Simulation summary

Task: estimate the RPBE//rev-vdW-DF2 result for the reaction Rh(acac)(cod)* → Rh(acac)* + cod* on Rh(111) precovered with 5.1 O per nm² (1.57 nm² cell, acac: acetylacetonate, cod: 1,5-cyclooctadiene) (remark: the barrier may be far too high, as the path may not begin at the reactant's lowest pose; the clean surface's value is doubtful; only an estimate, as no saddle converged; it binds differently on the clean surface).
Answer: energy of the transition state less that on the clean surface, both relative to the gas 1.18 eV

Task: estimate the r²SCAN+rVV10//rev-vdW-DF2 result for the reaction CH3CH2I* → CH3CHI* + H* on Ru(0001) precovered with 2.5 acac per nm² (1.59 nm² cell, acac: acetylacetonate) (remark: the same calculation in rev-vdW-DF2 missed its lab check on clean surfaces' barriers; the barrier may be too high, as the path starts above the reactants' lowest state; the clean surface's cell may differ in width; the clean surface's value is doubtful).
Answer: energy of the transition state less that on the clean surface, both relative to the gas 1.83 eV

Task: estimate the rev-vdW-DF2 result for Mo(PF$_{3}$)$_{6}$* dissociation into Mo(PF$_{3}$)$_{5}$* and PF$_{3}$* on I-precovered Mo(110) (3.4 I/nm²) (supercell area of 1.75 nm²) (remark: this method missed its lab check on clean surfaces' barriers; the barrier may be too high, as the path starts above the reactants' lowest state; only an estimate, as no saddle converged; it binds differently on the clean surface; the clean surface's cell may differ in width; the clean surface's value is doubtful).
Answer: energy of the transition state less that on the clean surface, both relative to the gas 0.54 eV

Q: What does optB88-vdW//rev-vdW-DF2 give for H abstraction from the hfac ligand, Ir(hfac)(CO)$_{2}$* → Ir(CF$_{3}$C(O)CC(CF$_{3}$)O)(CO)$_{2}$* + H*, on Al-covered Ir(211) (4.4 nm⁻²) (1.82 nm² cell, hfac: hexafluoroacetylacetonate) (remark: the same calculation in rev-vdW-DF2 missed its lab check on clean surfaces' barriers; the barrier may be too high, as the path starts above the reactants' lowest state; the clean surface's value is doubtful)?
A: The energy of the transition state less that on the clean surface, both relative to the gas is -1.57 eV.